The (1 1 1) surface of cubic Mg2C (magnesium methanide) in Fm-3m, No. 225 (film thickness 15.7 Å) was studied in HSE06 hybrid DFT, where its ionization potential equals 3.25 eV. Within DFT (PBEsol), the (1 0 0) surface of orthorhombic Mo2WNb3 in Cmmm, No. 65 (film thickness 9.0 Å) (remark: doubtful: the cells may differ in a second way, such as a distortion that only some of them made, so their differences needn't come from the stated change) is found to have a WF of 4.53 eV.